Computed values

model SiOCH: methylated a-SiO₂, 2.8 Si-CH₃ nm⁻², 1.4 OH nm⁻², reaction O-H* + Ru(C6H6)(chd) → O-Ru(chd)(C6H6·H)* (Ru(C6H6)(chd) = (benzene)(1,3-cyclohexadiene)ruthenium), 1.45 nm² cell, gas at 10 Pa by transition-state theory on r²SCAN+rVV10 (remark: this method missed its lab check on sticking probabilities; a higher saddle may lie on the way; a lower path may exist; one patch of a glass that a learned potential made; the product can fall back, so it assumes a further step that takes 1 s; the slab may have a lower form; with estimated vibrations) -> log10 of the net rate per site in s⁻¹, ignoring competing reactions (150 °C) -16.8, log10 of the net rate per site in s⁻¹, ignoring competing reactions (250 °C) -16.6, log10 of the net rate per site in s⁻¹, ignoring competing reactions (350 °C) -16.5, log10 of the net rate per site in s⁻¹, ignoring competing reactions (450 °C) -16.3